Calculated properties

| Compound | Space group | Functional | Result | observed |
|---|---|---|---|---|
| MnCoS₂ | No. 160 | r2SCAN+rVV10 | crystal density 3.85 g/cm3; energy above the convex hull of competing phases 21 meV/atom; E_coh per atom 4.43 eV/atom | - |
| GaZn₂CuSe₄ | No. 82 | r2SCAN meta-GGA | crystal density 5.41 g/cm3; energy above the convex hull of competing phases 6 meV/atom; E_coh per atom 3.18 eV/atom | - |
| Al₂S₃ | No. 9 | r2SCAN meta-GGA | crystal density 2.28 g/cm3; E_coh per atom 4.45 eV/atom | Al2S3 (P61): cohesive energy = 4.59 eV per atom (heats of formation); Al2S3 (hexagonal, P63mc): density = 2.37 g/cm³ |
| PCl₆ | No. 2 | r2SCAN+D4 | crystal density 2.05 g/cm3 | - |
| IrRuKO₆ | No. 149 | r2SCAN meta-GGA | crystal density 5.19 g/cm3; E_coh per atom 4.58 eV/atom | - |
| Sn₂MnLiO₆ | No. 12 | r2SCAN+U | crystal density 5.19 g/cm3; energy above the convex hull of competing phases 139 meV/atom | - |
| TiCsF₅ | No. 71 | r2SCAN meta-GGA | crystal density 3.80 g/cm3; E_coh per atom 4.95 eV/atom | - |
| IrFeSr₂O₆ | No. 12 | PBE+U | crystal density 6.58 g/cm3; DOS(EF) 0.24 per eV per atom | - |